First-principles data

Crystal	Case	Functional	Remark	Equilibrium defect charge at E_F − E_V = 0, referenced to the 4H-SiC valence band [e]	Stable charge state for E_F at the 4H-SiC conduction band minimum [e]
an O vacancy with added 2 H near the interface of SiO2 on 4H-SiC(11-20)	0.6 Å into the amorphous SiO2 from interface 1	r2SCAN	one site in one model; shallow levels aren't counted; the passivant doesn't stay bonded at the defect; the defect moves or rebonds away from this site	1	0.00